First-principles data

At the LDA (VWN) level, fluorite HfO2 shows a theoretical band gap of 3.61 eV. When HfO2 (monoclinic, P21/c) is measured, the band gap is 5.8 eV. According to r²SCANh, monoclinic CaSeO3 in P21/c (ε_biax = -1.5% in the (010) plane) has a theoretical smallest direct gap of 5.869 eV. At the optB86b-vdW level, CaLaAgS2Se in Cmcm shows a theoretical smallest direct gap of 1.818 eV. At the MACE-MPA-0 (machine-learned potential) level, tetragonal ZnAu5Ba in I-4m2 shows a lowest optical phonon at the zone centre (negative if imaginary) of 12.05 cm⁻¹. According to LDA, triclinic C4Cl4S3 in P-1 (2 GPa) has an electron effective mass of 0.97 electron masses. According to SG4, trigonal Be4Mg2Se3Te3 in P3m1 has an elastic constant C13 of 31.68 GPa, an elastic constant C33 of 124.4 GPa, an elastic constant C44 of 15.93 GPa, a Poisson's ratio (Hill average) of 0.310, a longitudinal speed of sound in a polycrystal of 4.525 km/s and a transverse speed of sound in a polycrystal of 2.375 km/s. According to WC, tetragonal Sn6PdCa in P4/mmm has a density of states within about 0.2 eV of the Fermi level of 0.519 states/eV per atom. At the r²SCAN level, Ta5Nb in P-3m1 (remark: doubtful) shows a density of states within about 0.2 eV of the Fermi level of 1.212 states/eV per atom. According to LDA, orthorhombic CuNiPdSb in Pmmm has a bulk modulus of 179 GPa. According to GGA-PBEsol, monoclinic In6AgCuNi4 in P2/m (under uniaxial strain of +1.6% in the [100] direction) has a volume of 17.9 Å³ per atom. At the Buckingham (force field) level, anatase TiO2 in I41/amd (strained +2.25% in shear between [001] and [110]) shows an energy relative to the unstrained cell of 0.453 meV/atom and a shear stress of 0.573 GPa. At the LDA level, rhombohedral TlKBr2 in R-3m shows a hole mass (harmonic mean over directions) of 0.825 m_e, a shear modulus (Hill average) of 8.71 GPa, a Young's modulus (Hill average) of 23.28 GPa, an elastic constant C11 of 34.86 GPa and an elastic constant C12 of 13.52 GPa. According to r²SCAN+D3(BJ), CdB2O4 in I4/m (on the lattice of MgB2O4) has a hole mass (harmonic mean over directions) of 1.383 m_e. According to SevenNet-l3i5 (machine-learned potential), trigonal Al3Co4Ni2 in P-3m1 (constrained to the Ti2Co4Al3 lattice) has an elastic constant C11 of 215.0 GPa, an elastic constant C12 of 88.55 GPa, an elastic constant C13 of 58.62 GPa, an elastic constant C33 of 185.8 GPa and an elastic constant C44 of 27.52 GPa. At the PET-MAD-S 1.6 (machine-learned potential) level, monoclinic Bi2In8AsP3 in Pm shows a formation energy of -0.08 eV per atom. According to GGA-PBEsol, tetragonal Al4Ni2CoFeIr4Zr4 in I-42m (ε_biax = +1.5% in the (001) plane) (remark: doubtful) has a largest spin moment on one atom of 0.962 μB. According to r²SCAN, trigonal Ti3HfSi2C6 in P3m1 (+2.4% strain along the [11-20] axis, no transverse cell relaxation) has a hole mass (harmonic mean over directions) of 2.485 m_e. According to GGA-PBEsol, InSbSeTe2 in C2 (on the lattice of BiSbSeTe2) (remark: doubtful: the average over energy may be far from the value at the Fermi level itself, and can even change the other way) has a density of states within about 0.2 eV of the Fermi level of 0.247 states/eV per atom. At the HSE level, trigonal CrVN in P-31m shows a theoretical band gap of 0.00 eV. At the GGA-PBEsol level, Fe2WCSn in P4/mmm (+1% biaxial strain in the (001) plane) (remark: doubtful) shows a magnetocrystalline anisotropy (positive for an easy axis) of 0.274 meV/atom and a magnetocrystalline anisotropy per volume (positive for an easy axis) of 3.417 MJ/m³. According to GGA-PBEsol, orthorhombic Lu2SSe2 in Immm has a hole mass (harmonic mean over directions) of 0.327 m_e. At the vdW-DF-C09 level, trigonal Ga2Mn2S5 in P-3m1 (ferromagnetic configuration) shows a magnetic moment of 1.05 μB per atom. At the LDA level, alpha-PbO2 in Pbcn (-2.4% uniaxial strain along [100]) (remark: doubtful: it relaxed to a cell whose proportions differ from the given one's by over 8%) shows an energy relative to the unstrained cell of 3.993 meV/atom and a uniaxial stress, positive in tension of -3.700 GPa. According to MS-B86bl, cubic GaNiPdHf in F-43m (constrained to the TiPdNiGa lattice) has a magnetic moment of 0.00 μB per atom.